DFT results

We ran r2SCAN+rVV10 on rescaled rev-vdW-DF2 geometries on substitutional Cl at the Mo site 4.6 Å below the Mo/Si-terminated (110) surface of tetragonal MoSi2 (Cl moves off-site on relaxation) (remark: the same calculation in rev-vdW-DF2 missed its lab check on pure metals) and found that its substitution energy (Cl taken from gaseous HCl minus ½ H2, Mo returned to solid Mo) is 7.54 eV.